First-principles data

Ba₃Mg₂Cu₂Sb₄ (P3̄m1) by r2SCAN+rVV10 → E_f -0.9 eV/atom
Mg₂Rh₃Sn₂ (R3̄m) by r2SCAN meta-GGA → unscreened intraband plasma energy 4.96 eV, minimum unscreened ħω_p over polarizations 3.31 eV, lowest plasmon excitation energy 15.85 eV, plasmonic figure of merit −ε′/ε″ at 633 nm 0.31, solar absorptance of an opaque sample 42 %, luminous transmittance T_lum for a 10 nm thin film 34 %
Y7GaS5 (Cmcm) by r2SCAN meta-GGA → E_f -1.9 eV/atom
CoPt2 (Cmcm) by r2SCAN meta-GGA → stiffness coefficient c44 131 GPa, stiffness coefficient c55 114 GPa, stiffness coefficient c66 111 GPa
Zr₄AgIn₅ (P4/mmm) by r2SCAN meta-GGA → interband ε_2 at 0.5 eV 26, interband ε_2 at 0.75 eV 22, interband ε_2 at 1 eV 19, interband ε_2 at 1.25 eV 24, interband ε_2 at 1.5 eV 22, interband ε_2 at 2 eV 19
La₃RhSe₂ (I4/mmm) by r2SCAN+rVV10 → plasma frequency ω_p 3.54 eV, root-mean-square Fermi velocity 4.40 ×10⁵ m/s, resistivity–mean free path product (ρλ) 19.4 ×10⁻¹⁶ Ω m², smallest intraband plasma frequency 2.61 eV, maximum Drude plasma frequency 3.93 eV, best-axis ρλ 16.5 ×10⁻¹⁶ Ω m²
C₁₀H₁₂O₄S (P2₁) by r2SCAN+rVV10 → average Bader volume of C 10.1 Å³, average Bader volume of H 6.2 Å³, average Bader volume of O 16.9 Å³, average Bader volume of S 6.8 Å³
Mg₇(PO₄)₂(OH)₈ (P2₁/c) by r2SCAN meta-GGA → E_f -2.3 eV/atom
triclinic (NH₄)₂Mo₄O₁₃ by r2SCAN+rVV10 → energy spacing of the two uppermost valence bands 0.00 eV
NiPt₄Al (Cmmm) by r2SCAN meta-GGA → lightness (L*) 86, CIELAB a* -1, CIELAB yellow-blue coordinate b* 4, C*_ab 4
Cs₃In₂Cl₉ (R3̄c) by r2SCAN+rVV10 → bulk modulus B_0 18 GPa
Bi₅CuS₈ (F4̄3m) by HSE06 hybrid DFT → theoretical E_g 1.8 eV
LiCo₅Al₆ (Cmmm) by r2SCAN meta-GGA → electric field gradient V_zz at Li -0.03 ×10²¹ V/m²
BaTe₂ (Pnma) by r2SCAN+rVV10 shifted to the HSE06 gap → n_a(589 nm) 4.51, n (E ∥ b, λ = 589 nm) 3.57, n (E ∥ c, λ = 589 nm) 3.21
C6H20N2O8P2 (P21/c) by r2SCAN+rVV10 → electric field gradient V_zz at P -3.79 ×10²¹ V/m², asymmetry parameter η of the P EFG tensor 0.82, electric field gradient V_zz at N 2.07 ×10²¹ V/m², asymmetry parameter η of the N EFG tensor 0.29, magnitude of the N quadrupole coupling constant 1.02 MHz, highest-frequency N NQR line 0.842 MHz
Ag₃In₃SnS₈ (R3̄m) by r2SCAN meta-GGA → energy spacing of the two uppermost valence bands 0.00 eV